{"compound": "MgCdSn2As4", "space_group": "I-4, tetragonal", "system": "silver dopant on a cadmium site", "method": "r2SCAN+rVV10, against HSE06's band edges", "acceptor transition level relative to the valence band maximum [eV]": 0.09, "energy separation between the deepest defect level and the nearest band edge [eV]": 0.09}